entrance-channel complex of the gas-phase GeH3Cl + AlH3 → GeH4 + AlH2Cl exchange reaction, spin-zero state by ωB97X-D3(BJ) -> d(Ge–Cl) for the bond broken by the reaction 2.20 Å, MBO(Ge–Cl) for the bond broken during the reaction 0.83, d(Al–H) for the bond broken by the reaction 1.60 Å, MBO(Al–H) for the bond broken during the reaction 0.91, distance between the Ge and H atoms that become bonded in the reaction 2.95 Å, Mayer bond order of the Ge–H bond formed in the reaction 0.04